Er2Ni21B6 (Fm-3m) by DFT-r2SCAN => shear modulus 85.8 GPa, Young's modulus 228 GPa, Poisson ratio 0.33, density 9.23 g/cm³, hydrostatic bulk modulus 221 GPa, universal anisotropy index 0.02
ZnF3 (Pm-3m) by DFT-r2SCAN => elastic constant (C11) 213 GPa, elastic constant (C12) 34.2 GPa, elastic constant (C44) 21.7 GPa
Zn4Au3Ag4 (Imm2) by DFT-r2SCAN => absorption of a small sphere in water (400 to 700 nm) 20 μm²/μm³, absorption of a small sphere in water (700 to 1350 nm) 2.5 μm²/μm³
La2Ag2O2TeS (P4mm) by DFT-r2SCAN => electron mass (in the ab plane) 0.38 m_e, electron mass (along c) 0.41 m_e
YZn5 (P6/mmm) by DFT-r2SCAN => interband ε2 (0.5 eV) 32, interband ε2 (0.75 eV) 17, interband ε2 (1 eV) 17, interband ε2 (1.25 eV) 19, interband ε2 (1.5 eV) 24, interband ε2 (2 eV) 24
La4Ir2Te (R-3m) by r2SCAN+rVV10 => interband ε2 (0.5 eV) 65, interband ε2 (0.75 eV) 31, interband ε2 (1 eV) 25, interband ε2 (1.25 eV) 24, interband ε2 (1.5 eV) 24, interband ε2 (2 eV) 7.8
CaTl2RbCl5 (Immm) by r2SCAN+rVV10 => distance to the next valence band 0.53 eV
TlLi2NaBr6 (R3) by DFT-HSE06 => calculated least direct gap 2.62 eV, calculated band gap with spin-orbit coupling 2.46 eV, calculated least direct gap with spin-orbit coupling 2.48 eV
LaCu3Se3 (P-31m) by DFT-r2SCAN => formation energy -0.91 eV per atom
C10H10Cl4I2N2O2U (C2/m) by DFT-HSE06 => calculated band gap 3.67 eV
SrPd5Sb3 (Cmcm) by DFT-r2SCAN => resistivity times mean free path along worst axis 35.9 ×10⁻¹⁶ Ω m²
RbAtF (I4/mmm) by r2SCAN+rVV10 => formation energy -1.89 eV per atom
Ce2(CN2)N2 (P-3m1) by DFT-r2SCAN => mean Bader charge (Ce) 2.13 e, mean Bader charge (C) 1.73 e, mean Bader charge (N) -1.50 e
In2PdMg8 (Immm) by DFT-r2SCAN => quadrupole coupling size (In) 72.9 MHz, highest NQR line (In) 12.2 MHz
A-site-ordered perovskite Mn4Cu3HoO12 by r2SCAN+U => absorption of a small sphere in water (400 to 700 nm) 7.6 μm²/μm³, absorption of a small sphere in water (700 to 1350 nm) 3.4 μm²/μm³
LaOs4Sb12 (Im-3) by DFT-r2SCAN => plasma frequency 1.84 eV, rms Fermi velocity 2.23 ×10⁵ m/s, resistivity times mean free path 38.0 ×10⁻¹⁶ Ω m²
K7NbS6O24 (R-3) by DFT-r2SCAN => r2SCAN gap without the coupling 3.41 eV
VLiRb2Cl6 (C2/m) by r2SCAN+U => hole mass (at 12° from a) 7.0 m_e, hole mass (along b) 8.4 m_e, hole mass (at 12° from the normal to the ab plane) 15 m_e
BaCu2SnGe (P4/nmm) by DFT-r2SCAN => unscreened plasma energy of free electrons 5.13 eV, least unscreened plasma energy over polarisations 4.02 eV, lowest plasmon 12.30 eV, plasmonic quality −ε1/ε2 at 633 nm 0.47, sunlight absorbed by an opaque piece 42 %, daylight through a 10 nm film 45 %
SnGa2Au4Ca (R-3m) by DFT-r2SCAN => electrons per atom (filled shells, Sn 5s) 1.7, band centre from the Fermi level (filled shells, Sn 5s) -6.93 eV, electrons per atom (filled shells, Sn 5p) 2.7, band centre from the Fermi level (filled shells, Sn 5p) -3.25 eV
Nb4ZnLi3O12 (P1) by DFT-r2SCAN => volume 10.8 Å³ per atom
Zn5Sr2Ge (Cmcm) by DFT-r2SCAN => mean Bader basin volume (Sr) 19.0 Å³, mean Bader basin volume (Zn) 20.0 Å³, mean Bader basin volume (Ge) 31.4 Å³
Y2Co3 (Immm) by DFT-r2SCAN => magnetic moment 0.00 μB per atom
Ga12NbMg6 (R-3) by DFT-r2SCAN => permittivity at 633 nm (ε1) -27, permittivity at 633 nm (ε2) 35